DFT results

With HSE06, we obtain for interstitial H in amorphous In-W-O with an In/W atomic ratio of 14/1 (site-averaged value) (remark: a learned potential made the glass; not checked against measurements; in r2SCAN it would probably ionise first at most sites) an easiest single-hop barrier for hydrogen migration among the metal cations, charge state -1 of 0.93 eV.